First-principles data

Y4AlN3 in P63/mmc | r²SCAN | mean interband ε2 from 800 to 2500 nm 15
LaZn2AsN in Cmcm | r²SCAN | mean interband ε2 from 800 to 2500 nm 9.6
V2MoCr2 in R-3m | r²SCAN | mean interband ε2 from 800 to 2500 nm 49
ScTiGa6 in P4/mmm | r²SCAN | mean interband ε2 from 800 to 2500 nm 34
Ca2Rh5Ga2Ge in P4/mbm | r²SCAN | mean interband ε2 from 800 to 2500 nm 29
Ti2MnIr in P4/mmm | r²SCAN | mean interband ε2 from 800 to 2500 nm 30
LaRh6In5 in Cmmm | r²SCAN | mean interband ε2 from 800 to 2500 nm 29
Mn2Si in I4/mmm | r²SCAN | mean interband ε2 from 800 to 2500 nm 38